Computed values

Crystal & Case & Functional & Remark & C_Q (e²qQ/h) of ¹⁷O [MHz] \\
\hline
a-InGaZnO$_4$ model prepared by cooling at 3 K/ps & O atom (bonded to 2 In and 2 Zn at 1.91 to 2.56 Å), defect-free quenched configuration #2 & LAK on r2SCAN geometries & such values missed their lab check; a learned potential made the glass; the sign means little, as η is near 1 & 3.23 \\